{"formula": "Ru at the Σ5 (001) twist grain boundary in fcc Cu", "case": "0.64 nm² per solute atom", "xc": "PBEsol", "remark": "only its sign in r2SCAN was checked against measurements", "free-surface minus interface segregation energy per solute atom (Rice-Wang, negative = embrittling), with the most stable site on either fracture surface [eV]": 0.00}